Ni5Co3Cu3 [Cm]; r²SCAN (remark: doubtful: it includes the strain energy of another functional's geometry); ΔH$_{mix}$ relative to Ni$_{5}$Cu$_{6}$ (C2/m) and Ni$_{5}$Co$_{6}$ (C2/m) 49.60 meV atom⁻¹
Cu$_{4}$Co$_{2}$Ni$_{5}$ [Cm, #8]; HSE06 (remark: doubtful: it includes the strain energy of another functional's geometry); ΔH$_{mix}$ relative to Ni$_{5}$Cu$_{6}$ (C2/m) and Ni$_{5}$Co$_{6}$ (C2/m) -26.18 meV atom⁻¹